Computed values

crystal  symmetry  case  method  remark  result
bare, unpassivated (-111) surface of the monoclinic polymorph of HfO2  -  surface Hf atom (bonded to 6 O, and to F of the adsorbate; 0.8 Å below the adsorbate-free surface's top heavy atom) beside the adsorbed product of the step MoF6 → MoF5* + F*, θ = 0.76 nm⁻²  PBEsol ΔSCF on r2SCAN+rVV10 geometries  its lab check passed, but had no case like this; its calibration, in a metal, may not carry over; the product may have lower forms; less sure for a transition metal in a compound  hafnium 4f7/2 ionisation energy referred to the adsorbate-free surface's vacuum level after calibration against a single measured line 21.39 eV
clean Ru(0001)  -  Cl atom (in ClMoO; bonded to Mo) of reacted MoOCl4 (split into ClMoO (on Ru) and 3 × Cl (on Ru)), θ = 0.99 nm⁻²  PBEsol ΔSCF on r2SCAN+rVV10 geometries  its lab check passed, but had no case like this; other products may be lower  E_B(Cl 2p3/2) (E_F = 0, calibrated to one experimental line) 198.33 eV
bare W(110)  -  ordered monolayer of the alcohol C12H26O (R-OH → RO* + ½ H2, R = dodecyl), 4.72 molecules per nm², 1 per cell  rev-vdW-DF2  -  no. of gauche bonds in tails 0 per cell; mean molecule–substrate bond count 3 per molecule; average adsorbate–substrate bond length d(O–W) 2.22 Å
amorphous In-Zn mixed oxide with a molar In-to-Zn ratio of 1:3  -  H atom (neighbours Zn at 1.57 Å (which has 3 O), In at 2.09 Å (6 O); nearest O at 2.26 and 2.45 Å) at an O vacancy holding one H (charge -1; as H on metal; the missing O was bonded to 1 In and 3 Zn; nearest metals In at 1.4 Å, Zn at 1.8 Å, Zn at 2.1 Å, Zn at 2.7 Å and Zn at 3.3 Å)  HSE06 on r2SCAN geometries  such values missed their lab check, which had only other elements; a learned potential made the glass; it may ionize in a larger cell; metals trap two of the electrons, and in HSE06 such forms are almost never as stable as charge +1  NQCC C_Q for ²H 0.066 MHz; EFG asymmetry parameter η 0.30
gas-phase reaction BCl2(NHEt) → BCl2(NH2) + C2H4  -  -  ωB97M(2)//PBE0-D3(BJ)  not checked against measurements  ΔrH(298 K) 77.5 kJ mol⁻¹
Al substituting for Si at the Σ5 (310)[001] symmetric tilt grain boundary in fluorite CoSi2  -  1.12 solute atoms/nm²  r2SCAN meta-GGA  not checked against measurements; a lower structure may exist  ΔE_seg, most stable site, referenced to the like site in bulk CoSi2 (negative for binding) -0.63 eV
gas-phase reaction Si(CH3)2(N(CH3)2)2 + Si(CH3)(OSiH3)3 → Si(CH3)3(N(CH3)2) + Si(OSiH3)3(N(CH3)2)  -  second reactant: a molecular model of a methyl; surface modeled: a low-k organosilicate  transition-state theory with Eckart tunneling on PW6B95-D3(BJ)//ωB97X-D3(BJ)  not checked against measurements  log10(k_∞/cm³ molecule⁻¹ s⁻¹) at 100 °C -50.1; log10(k_∞/cm³ molecule⁻¹ s⁻¹) at 200 °C -43.4; log10(k_∞/cm³ molecule⁻¹ s⁻¹) at 300 °C -39.0; log10(k_∞/cm³ molecule⁻¹ s⁻¹) at 400 °C -35.9
4-atom aluminum cluster on the (111) surface of copper  -  before reaction with the surface  DFT (PBEsol)  the same calculation in r2SCAN+rVV10 missed its lab check; a larger cell may hold a lower, longer shape  energy of the heaped or upright form less the flat-lying form 0.72 eV
Ir (iridium)  Fm-3m, No. 225  [011] step on the (100) surface, no reconstruction, monolayer-high, from the (7 -1 1) vicinal surface with 9.5 Å wide terraces  r2SCAN+rVV10 on rescaled PBEsol geometries  such dipoles came out smaller than the few measured ones  electric dipole moment of one repeat length of step (positive for work function change ΔΦ < 0) 0.127 D
fluorinated (-111) facet of m-ZrO2 carrying 18.0 F per square nanometre  -  top Zr atom (originally bonded to already come out onto the surface, 6.4 Å from its site, and has 6 F) carrying 4 CH3 (the surface has 4 F fewer), with surface reconstruction, 1.33 nm² surface cell  r2SCAN+rVV10  the surface has many rebuilt forms, and lower ones may exist; the surface is metastable, as it has a lower form  Zr Bader charge 2.33 e; total Bader charge on the ligands -1.99 e; outward displacement Δz of the zirconium atom -0.14 Å; shortest zirconium–surface bond length 2.25 Å; number of bonds anchoring the zirconium atom to the surface that remain 2
amorphous Si3N4, surface groups: 4.3 NH2/nm² + 4.3 NH/nm²  -  reaction [C5H8O2]H* + RuO4 → [C5H8O2]ORuO2(OH)* at a full inhibitor layer of pivalic acid (bound by tBuCOOH + NH2* → C5H9O2* + NH3; 3.4 per nm²), less one molecule per cell,, cell footprint 1.16 nm²  rev-vdW-DF2//r2SCAN+rVV10  not checked against measurements; an unconfirmed saddle; its edge-sharing tetrahedra may be unusually reactive; one patch of a glass that a learned potential made; the slab has a lower form  apparent barrier (transition state vs. separated reactants) 0.66 eV; surface reaction barrier starting from the adsorbed state 1.25 eV
alpha-Ti2Be17  -  r2SCAN-optimized geometry  DFT (PBEsol)  -  v_F (Fermi-surface average) 5.10 ×10⁵ m/s
a-InGaZnO4 at a low density of 5.53 g/cm³  -  O atom (bonded to 3 In; 2.65 Å from the defect) at an O vacancy (charge 0; the missing O was bonded to 2 In and 1 Ga; nearest metals In at 1.5 Å, Ga at 1.7 Å, In at 2.5 Å, Zn at 3.2 Å and In at 3.5 Å)  LAK on r2SCAN geometries  such values missed their lab check; a learned potential made the glass  ¹⁷O C_Q 5.17 MHz
hexagonal rhenium diboride  P63/mmc, No. 194  -  RPBE + Boltzmann transport  the same calculation in r2SCAN missed its lab check  phonon-limited electrical resistivity along a at 373 K 17.8 micro-ohm cm; phonon-limited electrical resistivity along c at 373 K 4.34 micro-ohm cm; phonon-limited electrical resistivity at 373 K, averaged over directions 8.76 micro-ohm cm
the gas-phase reaction NCCHO → HCN + CO  -  -  rev-vdW-DF2//PBE0-D3(BJ)  the same calculation in ωB97M-V missed its lab check on main-group barriers  activation enthalpy at 298 K (one step) 248.7 kJ mol⁻¹
GaN (gallium(III) nitride)  -  F_N defect, spin magnetic moments of 1 and 0 μB in charge states +1 and 0, respectively  DD-r2SCAN  one charge is never the lowest (negative U); such barriers missed their lab check, and real ones can be far lower  E_b,n (classical, CC diagram, q = +1 before capture) 0.00 eV; E_b (Marcus), electron capture, q = +1 0.01 eV; height of the crossing point above the initial-state minimum in the configuration coordinate diagram, hole capture at q = 0 0.64 eV; Marcus hole-capture barrier, q = 0 0.57 eV
amorphous indium gallium zinc oxide with an atomic ratio of In:Ga:Zn = 5:1:6  -  O atom (bonded to 3 In and 1 Zn; 2.94 Å from the defect) at interstitial H (charge -1; as a hydroxyl; nearest metals Zn at 2.4 Å, Zn at 2.5 Å, In at 2.7 Å, Zn at 2.9 Å and Zn at 3.3 Å)  r2SCAN meta-GGA  not checked against measurements; a learned potential made the glass; it may ionize in a larger cell; metals trap two of the electrons, and in HSE06 such forms are almost never as stable as charge +1; without the cell's charged background, about 0.2 eV higher per unit of positive charge; with the core hole its sign may differ  initial-state ΔBE(O 1s) vs. the O mean in the defect-free film 0.26 eV; O 1s binding energy shift without final-state effects, relative to the same atom in the absence of the defect -0.12 eV
the reaction CHCHCHCH* → CHCHCHC* + H* on Si-terminated tetragonal MoSi2(112)  -  -  rev-vdW-DF2  not checked against measurements  reaction energy with each species adsorbed separately -0.33 eV
bare α-Al2O3(0001)  -  Al atom (in C2H5Al; bonded to C, and to 3 O of the surface) of reacted AlEt3 (split into C2H5Al (on O) and 2 × C2H5 (on Al)), coverage 0.73 per nm²  HSE06 ΔSCF on r2SCAN+rVV10 geometries  not checked against measurements; other products may be lower  Al 2p3/2 binding energy shift with respect to Al bound to 3 C in gas-phase triethylaluminum -0.20 eV
HF attack on a Ga(OH)2(H2O)-PH2 cluster representing GaP with Ga–P bond rupture in aqueous medium  -  1 further explicit water, etchant at 1 mol/L, a path on which the metal first binds the new group  DLPNO-CCSD(T)/CBS//B3LYP-D4 plus ωB97M-V/SMD solvation  this method missed its lab check; in ωB97M-V/SMD it lies below a neighboring minimum, so is no barrier from that side; includes the metal's uptake of water; the metal may hold too few waters  Gibbs free energy of TS3 (Ga-P bond cleavage) relative to the separated reactants at 25 °C -7.6 kJ mol⁻¹
Al(C2H5)3 on Cp-covered NiAl(110) (mixed Al/Ni termination, initially 1.8 Cp ligands per nm²)  -  1.64 nm² of surface per periodic cell  rev-vdW-DF2  -  q_ads (Bader) -0.24 e; adsorbate-induced work function change 0.10 eV; highest harmonic wavenumber of the adsorbate 2982 1/cm
TiN(100) (clean surface)  -  reaction RuO4 → RuO3* + O* at a full inhibitor layer of butanal (bound by butanal → C4H7O* + ½ H2; 5.6 per nm²), 1.78 nm² supercell, gas pressure 10 Pa  transition-state theory on r2SCAN+rVV10  not checked against measurements; a higher saddle may lie on the way; each molecule is taken to wait as the bound ion; from a constrained structure, not a true saddle; its electronic state is in doubt; the inhibitors move aside, over an unknown barrier; the top may be a constrained point on the way into the layer; with estimated vibrations  log10 of the reaction probability at 250 °C -2.0
Re at the Σ3 (112)[1-10] symmetric tilt grain boundary in bcc Mo  -  one solute atom per 0.73 nm²  r2SCAN meta-GGA  this method missed its lab check  E_seg,min (from a bulk Mo substitutional site, negative if bound) -0.15 eV
pristine AlN (10-10) facet  -  Ru atom (bonded to 5 C, and to 2 N and 2 Al of the surface) of intact adsorbed RuCp2, θ = 1.08 nm⁻²  PBEsol ΔSCF on r2SCAN+rVV10 geometries  not checked against measurements; partly dissociated, with a bond stretched by over 18%; less sure for a transition metal in a compound  core-level Ru 3d5/2 binding-energy shift (relative to Ru bonded to 10 C in gaseous RuCp2) 0.25 eV